DFT results

transition-state theory on HSE06-D3(BJ)//r2SCAN+rVV10 with a CCSD(T) cluster correction predicts that the etch step (*Si)(*SiH)2SiF + HF(g) → (*SiH)2SiF2 + *SiH (HF breaking the Si-Si back bond) on Si(110) with a monolayer of H (one on each outermost Si atom) (1.25 nm² cell) (remark: r2SCAN+rVV10 missed its lab check on barriers) has a decadic logarithm of the barrier-crossing frequency per vacant site in s⁻¹ from the gas at 1 Torr and 25 °C of -26.7, a decadic logarithm of the barrier-crossing frequency per vacant site in s⁻¹ from the gas at 1 Torr and 250 °C of -13.9, a decadic logarithm of the barrier-crossing frequency per vacant site in s⁻¹ from the gas at 1 Torr and 600 °C of -6.9, a log10 k (k in s⁻¹, reaction from the adsorbed state, 25 °C) of -21.3 and a log10 k (k in s⁻¹, reaction from the adsorbed state, 250 °C) of -7.0.
transition-state theory on HSE06-D3(BJ)//r2SCAN+rVV10 predicts that the etch step F2(g) → F (near the surface, with no covalent bond to it) + F (on the site's own Si), with none of the surface's bonds parted, where F isn't free, but shares its unpaired electron with O, 2.1 Å away (the first reaction of F2 near the Si-O back bond of (*O)3SiF) on α-cristobalite SiO2(101) with 4.9 single silanols per nm² (1.63 nm² cell) (remark: r2SCAN+rVV10 missed its lab check on barriers; a lower path may exist; a spin crossing wasn't calculated; another bond may react more easily) has a common logarithm of the reaction frequency per free site in s⁻¹ at 25 °C, gas supplied at 1 Torr of -31.5, a common logarithm of the reaction frequency per free site in s⁻¹ at 250 °C, gas supplied at 1 Torr of -16.6 and a common logarithm of the reaction frequency per free site in s⁻¹ at 600 °C, gas supplied at 1 Torr of -8.5.